Computed values

Calculations on SmCoAsO in P4/nmm with r²SCAN yield a real permittivity ε′ at 633 nm of 2.3 and an imaginary part of the relative permittivity at 633 nm of 10.